Q: What does rSCAN give for As_P (site 4 of 6) in In₄GaAlP₆ in No. 156 (1 out of 18)?
A: The computed energy gap between occupied and unoccupied states is 1.079 eV.

Task: estimate the HSE06 result for Sb substituting for Te (site 4 of 5) in MgCd4Te5 in R3m (1 in 20).
Answer: computed energy gap between occupied and unoccupied states 0.000 eV

Q: What does PBEsol+SOC give for P_O (site 1 of 4) in La₂TaNbO₈ in No. 3 (doped with 12.5% phosphorus)?
A: The computed energy gap between occupied and unoccupied states is 0.437 eV.

Q: What does r2SCAN give for Liᵢ[0] in Cd₂Hg₃ZnSe₆ in No. 156 (36-atom supercell)?
A: The computed energy gap between occupied and unoccupied states is 0.000 eV.